First-principles data

r2SCAN+U predicts that KCeMgBr6 (P-31c) has an electron density-of-states effective mass of 32 m_e, an effective density of states in the conduction band at 300 K of 4.6e+21 cm^-3, an energy separation to the next conduction band of the same spin of 0.00 eV, an energy distance to the bottom of the conduction band of opposite spin of 0.84 eV, a valence band DOS mass of 24 m_e and a valence-band effective DOS at 300 K of 2.9e+21 cm^-3.